DFT results

formula; symmetry; case; method; remark; result
cubic AlRu; Pm-3m; Ca substitutional on Al; r²SCAN; -; "Bader charge of Ca 1.12 e; magnetic moment of Ca 0 μB; relaxation volume 10.3 Å³; shortest Ca-Ru distance 2.70 Å; shortest Ca-Al distance 3.00 Å"
Ca atom inserted into amorphous LaAlO₃; -; in the +2 charge state, mean over the most stable site of each cell; r²SCAN; a learned potential made the glass; "Bader charge of Ca 1.60 e; net spin moment 0.0 μB"